Simulation summary

According to DFT (PBE), CsCeCuS3 [Cmcm] has an E_f of -1.4 eV atom⁻¹.

At the r2SCAN+rVV10 level, RbCoCl3 [Pm-3m] shows an E_f of -1.6 eV atom⁻¹.